Computed values

LiSbSe<sub>2</sub> in P2<sub>1</sub>/m, (010) facet, thickness t = 11.5 Å by GGA-PBE (remark: doubtful) -> γ<sub>surf</sub> 0.05 J/m2
NaNO<sub>2</sub> in Imm2, (010) facet, thickness t = 8.1 Å by LAK (remark: doubtful: it includes the strain energy of another functional's geometry) -> γ<sub>surf</sub> 0.52 J/m2
MoRu in P-6m2, (11-20) surface, 6.8 Å film by PET-OMAD-S (machine-learned potential) -> γ<sub>surf</sub> 2.90 J/m2
matlockite-type BaFCl in P4/nmm, (100) surface, 6.5 Å film by GGA-PBE (remark: doubtful: it includes the strain energy of another functional's geometry) -> γ<sub>surf</sub> 0.47 J/m2